DFT results

Formula & Space group & System & Functional & Remark & Result \\
\hline
Cd3SnSF6 & R3m & - & r²SCAN & - & r2SCAN-calculated ε$_{inf}$ 4.05 \\
Ru$_{3}$Pt & R-3m & NSP calculation & r²SCAN & - & bulk modulus 317 GPa \\
TiRu$_{4}$AlSi$_{2}$ & P4/mmm & (1 0 0) surface & r²SCAN & - & surface energy 2.4 J m-2 \\
Sr2Mg3Se5 & P2/m & - & a fit to the RPA's screening (on r2SCAN's bands) & - & inverse screening length 1.16 Å⁻¹ \\
Ba$_{2}$RuO$_{3}$ & Immm & - & r²SCAN & - & density ρ 6.68 g/cm^3; formation energy ΔE$_{cp}$ relative to the most competing phases 87 meV atom⁻¹; E$_{coh}$ 5.32 eV per atom \\
CdBeTe$_{2}$ & P-42c & - & r2SCAN+rVV10 & - & bulk modulus 51 GPa \\
BeReON$_{2}$H & R3m & (0001) surface & r2SCAN+rVV10 & perhaps lowered by a distortion & surface energy 0.8 J m-2 \\
CsRh$_{4}$Ge$_{3}$ & P4/nmm & - & r2SCAN+rVV10 & - & bulk modulus 58 GPa \\